{"compound": "Zr2Ir", "space_group": "I4/mcm", "method": "LDA", "density of states within about 0.2 eV of the Fermi level [states/eV per atom]": 1.109}
{"compound": "La2BiO2", "space_group": "I4/mmm", "system": "-0.8% biaxial strain in the (001) plane", "method": "v2-sregTM", "density of states within about 0.2 eV of the Fermi level [states/eV per atom]": 0.156}
{"compound": "Nb4Mn", "space_group": "I4/m", "system": "(001) in-plane biaxial strain of +3%", "method": "r2SCAN", "density of states within about 0.2 eV of the Fermi level [states/eV per atom]": 0.844, "energy relative to the unstrained cell [meV/atom]": 23.45, "mean in-plane stress, positive in tension [GPa]": 7.260}
{"compound": "WZnAl2", "space_group": "I-4m2", "system": "(001) in-plane biaxial strain of +1%", "method": "SOGGA", "density of states within about 0.2 eV of the Fermi level [states/eV per atom]": 0.142, "energy relative to the unstrained cell [meV/atom]": 3.156, "mean in-plane stress, positive in tension [GPa]": 3.606}
{"compound": "A15 V3Co", "method": "SCAN", "density of states within about 0.2 eV of the Fermi level [states/eV per atom]": 0.660}
{"compound": "Cu3AsS4", "space_group": "P-43m", "method": "rMS-RPBEl", "density of states within about 0.2 eV of the Fermi level [states/eV per atom]": 0.310}
{"compound": "Hf3Zn2Ga", "space_group": "P-3m1", "method": "r2SCAN", "density of states within about 0.2 eV of the Fermi level [states/eV per atom]": 0.588, "Drude plasma energy (mean over directions) [eV]": 3.795, "Drude plasma energy (in the basal plane) [eV]": 3.763, "Drude plasma energy (along c) [eV]": 3.858, "resistivity times mean free path, ρλ (mean over directions) [10⁻¹⁶ Ω m²]": 15.45, "resistivity times mean free path, ρλ (in the basal plane) [10⁻¹⁶ Ω m²]": 15.62}
{"compound": "Ti2WNi", "space_group": "Fm-3m", "system": "uniaxial [001] strain of +0.5%", "method": "HSE06", "density of states within about 0.2 eV of the Fermi level [states/eV per atom]": 0.307, "mean Fermi velocity [10⁵ m/s]": 3.891, "energy relative to the unstrained cell [meV/atom]": 0.271, "uniaxial stress, positive in tension [GPa]": 1.260}
{"compound": "HfPd5", "space_group": "Cmmm", "system": "at the lattice parameters of TiPd5", "method": "PBEsol+SOC", "density of states within about 0.2 eV of the Fermi level [states/eV per atom]": 0.430}
{"compound": "Zr2Fe2Al", "space_group": "Immm", "method": "revTPSS", "density of states within about 0.2 eV of the Fermi level [states/eV per atom]": 0.725}
{"compound": "LaSn2", "space_group": "P-3m1", "method": "HSE06", "density of states within about 0.2 eV of the Fermi level [states/eV per atom]": 0.552, "mean Fermi velocity [10⁵ m/s]": 6.451}
{"compound": "BAl2P3", "space_group": "Immm", "method": "r2SCAN+rVV10", "density of states within about 0.2 eV of the Fermi level [states/eV per atom]": 0.348}
{"compound": "Li7Sb", "space_group": "P-6m2", "system": "at the lattice parameters of Mg7Sb", "method": "PBEsol", "density of states within about 0.2 eV of the Fermi level [states/eV per atom]": 0.300}
{"compound": "ZrFe2Si2", "space_group": "I4/mmm", "method": "PBEsol", "density of states within about 0.2 eV of the Fermi level [states/eV per atom]": 0.763}
{"compound": "Ga4AlN4Sb", "space_group": "R3m", "method": "MS-B86bl", "density of states within about 0.2 eV of the Fermi level [states/eV per atom]": 0.114}
{"compound": "MgPd2In3", "space_group": "P6/mmm", "method": "HSEsol", "density of states within about 0.2 eV of the Fermi level [states/eV per atom]": 0.289, "elastic constant C11 [GPa]": 73.20, "elastic constant C12 [GPa]": 89.07, "elastic constant C13 [GPa]": 84.59, "elastic constant C33 [GPa]": 173.4, "elastic constant C44 [GPa]": 51.33}